## a 6-atom Ru cluster on monolayer MoS2, lowest form found, unreacted with the surface
GGA-PBEsol results
remark: the same calculation in r2SCAN+rVV10 missed its lab check; rests on an intact structure that is metastable against reacting with the surface; its magnetic state differs between methods
energy cost of dividing into two surface-bound clusters with 4 and 2 atoms: 2.05 eV

## Sn_6 on unpassivated Si(100) p(2×2) (buckled-dimer reconstruction), most stable structure located, not reacted with the substrate
rev-vdW-DF2 results
remark: the same calculation in r2SCAN+rVV10 missed its lab check; a larger cell may hold a lower, longer shape; the flat form isn't level
energy cost of dividing into two surface-bound clusters with 4 and 2 atoms: 0.43 eV
energy cost of dividing into two surface-bound clusters with 3 and 3 atoms: 0.04 eV